Computed values

Within GGA-PBEsol, the InSn (112̄0) surface (P6̄m2, #187) (thickness t = 14.6 Å) (remark: doubtful: the cells may differ in a second way, such as a distortion that only some of them made, so their differences needn't come from the stated change) is found to have a vacuum work function of 4.1 eV.